First-principles data

At the PBEsol on r2SCAN geometries level, an extra Zn atom in organosilicate glass (SiCOH) with one methyl group to three Si (charge q = +2, EF − E_VBM = Eg/2, mean of the per-cell minimum-energy sites) (remark: not checked against measurements; the glass is a bond-switching model) shows a heat of solution relative to bulk Zn of 3.49 eV and a solution energy (atomic Zn reference) of 1.91 eV. At the r2SCAN+rVV10 level, the short-circuited Ag/PbZr0.5Ti0.5O3/Ag heterostructure (tetragonal P4mm film, all layers (001)-oriented) (17 cation planes thick, ending in (Zr,Ti)O2, ordered alloy, fcc Ag strained to fit the film, abrupt single-domain model) (remark: not checked against measurements; sensitive to the k-mesh; a band edge is near the Fermi level in r2SCAN+rVV10, so carriers may spill into the film) shows an out-of-plane internal field E_int in the film (positive if parallel to the polarization) of -4.7 MV/cm. At the r2SCAN+rVV10 level, the reaction [C2H5O]* + Mo(cht)(CO)3 → [C2H5O]Mo(cht)(CO)2* + CO (Mo(cht)(CO)3 = tricarbonyl(cycloheptatriene)molybdenum) at a full inhibitor layer of ethanol (bound by EtOH + OH* → C2H5O* + H2O; 5.4 per nm²) on amorphous Al2O3 with 7.2×10¹⁴ OH/cm² (slab cell with a surface area of 1.11 nm²) (remark: a spectator ligand has slipped on or left its metal; an unconfirmed saddle; one patch of a glass that a learned potential made; the slab has a lower form) shows a Mo–O distance between the reacting atoms in the transition state of 2.24 Å and a Mo–C distance between the reacting atoms in the transition state of 2.96 Å. At the transition-state theory on optB88-vdW//r2SCAN+rVV10 level, the reaction PH2(tBu) → PH2* + tBu* (opening one of the surface's Si-Si bonds; PH2(tBu) = (tert-butyl)phosphine) on H-capped silicon (100)-(2×1) surface, one H on each atom of the dimers (in-plane cell area 1.18 nm², pressure of the gas 10 Pa) (remark: r2SCAN+rVV10 missed its lab check on sticking probabilities; with estimated vibrations) shows a common logarithm of the forward reaction rate coefficient (per second, from the adsorbed state) at 250 °C of -7.6. At the PBEsol on r2SCAN+rVV10 geometries level, a free-standing (111) slab of monoclinic (P21/c) HfO2 with 8 cation layers (4 H2O adsorbed on each surface per 49 Å² cell) (remark: not checked against measurements; sensitive to the arrangement of H) shows an absolute value of the vacuum-level discontinuity across the film of 0.00 eV. According to HISS, N on O's site in amorphous In-Zn oxide (In:Zn = 2:1) (at an O site originally bonded to In at 2.10 Å, In at 2.18 Å, In at 2.26 Å, In at 2.26 Å) (remark: a learned potential made the glass; not checked against measurements, and a related check on crystals missed; one site in one model) has a (-1/+1) level's depth below the conduction band minimum of 0.51 eV and a (-1/+1) level relative to the valence band maximum of 2.24 eV. At the r2SCAN molecular dynamics level, a recoiling O atom in MgO (Fm-3m) (bonded to 6 Mg, 184-atom cell at 0 K, kicked along [-0.24 -0.73 1], 37° from pointing at a bonded neighbour, on a line that passes 0.7 Å from the O atom 2.9 Å ahead, one trajectory after a recoil of 24.8 eV) shows an E_pot(t = 2.6 fs) − E_pot(perfect crystal) of 1.36 eV, an E_pot(t = 3.91 fs) − E_pot(perfect crystal) of 3.20 eV, an E_pot(t = 5.92 fs) − E_pot(perfect crystal) of 7.23 eV, an E_pot(t = 8.86 fs) − E_pot(perfect crystal) of 11.22 eV, an E_pot(t = 12.38 fs) − E_pot(perfect crystal) of 11.84 eV and an E_pot(t = 18.9 fs) − E_pot(perfect crystal) of 13.88 eV. According to rev-vdW-DF2//r2SCAN+rVV10, the etch step (*N)SiF3 + HF(g) + NH3(g) → *NH + NH3(g) + SiF4(g) (HF breaking the last Si-N back bond, with NH3 as the proton's relay; once the site has reacted with 2 HF) on amorphous Si3N4 with 4.3 × 10¹⁴ F/cm² and 4.3 × 10¹⁴ NH/cm² (at the silicon atom originally bound to fluorine at 1.57, 1.58 and 1.58 Å and to nitrogen at 1.67 Å, with the 1.67 Å bond being cleaved, 1.16 nm² slab model) (remark: r2SCAN+rVV10 missed its lab check on barriers; its edge-sharing tetrahedra may be unusually reactive; one patch of a glass that a learned potential made; one site of one small amorphous model; the surface is metastable, as it has a lower form) has an intrinsic activation barrier (referenced to the adsorbed reactants) of 0.63 eV, an ETS (relative to separated reactants) of -0.69 eV, a reverse activation barrier with respect to the adsorbed final state of 0.35 eV and an overall Ea (max. rise from any state to a later one, incl. desorption) of 0.87 eV. At the r2SCAN-D4//ωB97X-D3(BJ) level, an intermediate of the gas-phase reaction Si(OCH3)3(CH2CH2CH3) + cyclo[OSiH2OSiH2OSiH2] → Si(OCH3)2(CH2CH2CH3)(OSiH2OSiH2OSiH2OCH3) (singlet, with both the old and the new bonds; second reactant: a molecular model of a siloxane ring of three Si; surface modeled: silica) (remark: not checked against measurements) shows a ΔH_298 with respect to the isolated reactants of 33.0 kJ/mol. According to ωB97M-V/C-PCM//B3LYP-D4 with no outer waters, the formation of [CoBr(H2O)5]⁺ from [Co(H2O)6]²⁺ and Br⁻ in water with loss of H2O (remark: the same calculation in ωB97M-V/SMD missed its lab check) has a log10 K_assoc at T = 25 °C of 4.4. According to r2SCAN molecular dynamics, one impact of a neutral 8 eV He atom on clean W(100) (incident at 90° to the surface plane, undeflected path 0.93 and 1.44 Å from W atoms at the top and 1.5 Å below it, respectively, target temperature 0 K, depth increasing inward from the highest host atom) (remark: one trajectory, not a mean) has a potential energy gain after 90.5 fs of 0.26 eV. According to r2SCAN+rVV10, an N atom (in C6H18HfN3; bonded to 2 C and Hf; one of 3 alike) of the adsorbed product of the step O-H* + Hf(NMe2)4 → O-Hf(NMe2)3* + HNMe2 on OH/H-terminated AlN(10-10) (one OH on each top-layer Al, one H on each top-layer N) (1.08 nm⁻² coverage) (remark: the surface is metastable, as it has a lower form; the product may have lower forms) has a d_N-C of 1.45 Å, a d_N-Hf of 2.08 Å and a vertical offset Δz from the highest non-H atom of the pre-adsorption surface of 1.9 Å.